Calculated properties

r2SCAN with the gap of HSE06, with independent particles gives Sr2Ga2TaSbO10 (P2/c) an imaginary part of the film's refractive index at 193 nm of 0.57 and a film refractive index at 193 nm of 2.46.

r2SCAN, with independent particles gives CsPb3Bi (I4mm) an imaginary part of the film's refractive index at 193 nm of 1.58, a film refractive index at 193 nm of 0.49 and a thickness for OD 3 at 193 nm of 75 nm.

r2SCAN with the gap of HSE06, with independent particles predicts that ZnAlSbTe (P3m1) has an imaginary part of the film's refractive index at 193 nm of 2.51 and a film refractive index at 193 nm of 1.38.

r2SCAN, with independent particles predicts that Sc2SiSe (Cmcm) has an imaginary part of the film's refractive index at 193 nm of 2.19 and a film refractive index at 193 nm of 1.97.

r2SCAN+rVV10, with independent particles gives Y4AsTe3 (Cmmm) an imaginary part of the film's refractive index at 193 nm of 2.10, a film refractive index at 193 nm of 1.79 and a thickness for OD 3 at 193 nm of 51 nm.

r2SCAN, with independent particles predicts that V3Cr3Si2 (R32) has an imaginary part of the film's refractive index at 193 nm of 2.20 and a film refractive index at 193 nm of 1.58.

r2SCAN+U with the gap of HSE06, with independent particles predicts that KVO2(SO4) (P2_12_12_1) has an imaginary part of the film's refractive index at 193 nm of 0.48 and a film refractive index at 193 nm of 1.83.

r2SCAN, with independent particles predicts that Al (Fm-3m) has an imaginary part of the film's refractive index at 193 nm of 2.33, a film refractive index at 193 nm of 0.15 and a thickness for OD 3 at 193 nm of 52 nm.

r2SCAN, with independent particles predicts that NdGeF (Cmcm) has an imaginary part of the film's refractive index at 193 nm of 1.94 and a film refractive index at 193 nm of 1.36.

r2SCAN, with independent particles gives BaPb2Bi2 (R-3m) an imaginary part of the film's refractive index at 193 nm of 1.35, a film refractive index at 193 nm of 0.75 and a thickness for OD 3 at 193 nm of 85 nm.

r2SCAN with the gap of HSE06, with independent particles gives Mn2VO5 (C2/c) an imaginary part of the film's refractive index at 193 nm of 1.13 and a film refractive index at 193 nm of 2.01.

r2SCAN, with independent particles gives LiY2Al2O5S2 (Immm) an imaginary part of the film's refractive index at 193 nm of 1.26, a film refractive index at 193 nm of 2.50 and a thickness for OD 3 at 193 nm of 82 nm.